Simulation summary

Q: What does LC-ωPBE-D3(BJ)/SMD//B3LYP-D4 give for the aqueous cleavage of the Si-C bond of Si(OH)3-CH2OH (a cluster model of a low-k film, as made or after a plasma) by HF (associative pathway, 3 additional explicit waters, etchant concentration 1 mol/L) (remark: this method missed its lab check; the change with temperature is unreliable)?
A: The log10 of the Eyring rate per bond in s⁻¹ (80 °C, 1 mol/L of etchant) is -11.5.

Q: What does ωB97M-V/C-PCM//B3LYP-D4 give for the aqueous cleavage of the B-O bond of B(OH)2-OSi(OH)3 (a cluster model of borosilicate glass) by F⁻ (3 further explicit waters, etchant at 1 mol/L, associative path) (remark: this method missed its lab check; the change with temperature is unreliable)?
A: The log10 of the Eyring rate per bond in s⁻¹ (80 °C, 1 mol/L of etchant) is 3.0.

Task: estimate the LC-ωPBE-D3(BJ)/SMD//B3LYP-D4 result for Ta–N bond cleavage in TaO(OH)₂-NHTaO(OH)₂ (a cluster model of an oxidized tantalum nitride surface) by HF in aqueous solution (microsolvated by 3 extra waters, 1 mol/L etchant, metal binds the entering ligand first) (remark: this method missed its lab check; the change with temperature is unreliable; B3LYP-D4 and ωB97M-V disagree, so the saddle may be misplaced; a lower path may exist; the metal has fewer neighbors than in many solids, so may react far more easily than its film; the metal may hold too few waters; ωB97M-V's barriers on metals are below measured ones; forms with a further bridge, which can be much lower, were left out).
Answer: log10 of the Eyring rate per bond in s⁻¹ (80 °C, 1 mol/L of etchant) -9.7

Task: estimate the r2SCAN-D4/SMD//B3LYP-D4 result for the aqueous cleavage of the In-O bond of In(OH)2(H2O)-OZn(OH)(H2O)2 (a cluster model of an oxide of In, Ga, Zn or Sn, such as IGZO or ITO) by HF2⁻ (microsolvated by 3 extra waters, 1 mol/L etchant, metal binds the entering ligand first) (remark: this method missed its lab check; the change with temperature is unreliable; the metal has fewer neighbors than in many solids, so may react far more easily than its film; the metal may hold too few waters; ωB97M-V's barriers on metals are below measured ones; forms with a further bridge, which can be much lower, were left out).
Answer: log10 of the Eyring rate per bond in s⁻¹ (80 °C, 1 mol/L of etchant) 8.0